Within PBEsol on r²SCAN geometries, Zr substituting for Mo in amorphous MoN (mean across local environments, one per site) (remark: not checked against measurements; a learned potential made the glass; the glass settled further at some sites; sites were chosen for an easy hop of the host's atom) is found to have a migration energy for exchange with a neighbouring Mo vacancy of 0.75 eV.